DFT results

According to DFT-r2SCAN, trigonal Hf2CN4 in No. 164 (+1% equibiaxial strain in (0001)) has a V/N of 12.5 Å³/atom.